Simulation summary

* AgPdZrMg (110) [F-43m], 4.6 Å thick layer: r2SCAN+SOC work function 4.01 eV
* ZrSc5P6 (010) [C2/m], 11.1 Å thick layer: r2SCAN+SOC work function 3.90 eV
* Sc2Pt2Ga [Immm], (100) surface, 6.3 Å film: optB88-vdW work function 4.29 eV
* BiCsN (010) [C2/m], 8.1 Å thick layer: GGA-PBEsol work function 2.47 eV
* Ni2V4P3, (010) film, ~10 Å slab cut parallel to {10-10} of the hexagonal parent structure, with Ta occupying the outermost V sites: GGA-PBEsol work function 4.06 eV
* GeSSe, As_{Se} in a sheet, 8.33% As substitution: HSE (remark: doubtful) work function 4.45 eV
* CuPd7P2 (100) [I4/mmm], 7.8 Å thick layer: HSE work function 4.66 eV
* CrMnCoSi [F-43m], (110) surface, 7.9 Å film: GGA-PBEsol (remark: doubtful) work function 4.81 eV
* GaZn3Ca (100) [I4mm], 4.2 Å thick layer: HSE work function 3.44 eV
* Ca2Cu2Ga [C2/c], (100) surface, 13.7 Å film: vdW-DF2 work function 2.94 eV
* ZnCuBa2 (10-10) [P63/mmc], 11.5 Å thick layer: GGA-PBEsol work function 2.61 eV
* Cu4Ca3Si2 (010) [C2/m], 6.0 Å thick layer: r²SCAN work function 3.62 eV